First-principles data

Compound  Theory  Remark  Result
largely disordered AlBe on an a-ZrO<sub>2</sub> substrate, with 2 O/nm² at the interface  DFT-r2SCAN  a learned potential made the glass  vacuum work function of the separated metal slab 4.186 eV; ideal work of separation with unrelaxed surfaces 3.122 J/m²
Pnma LaLuO3(100) on Fm-3m Pt(100)  r2SCAN+rVV10  this method missed its lab check  out-of-plane electronic dielectric constant of the film 4.44